## Ru(C2H5)(CO)* dissociation into Ru(CO)* and C2H5* on Ru(0001)
r2SCAN+rVV10//rev-vdW-DF2 results
remark: this method puts whole depositions too far uphill
surface reaction energy ΔE, each adsorbate in its own cell: 0.22 eV

## the reaction HCOOH* → HCOO* + H* on Ir(111) precovered with 11.6 F per nm², 1.03 nm² cell
r2SCAN+rVV10//rev-vdW-DF2 results
remark: not checked against measurements
surface reaction energy ΔE, each adsorbate in its own cell: -0.21 eV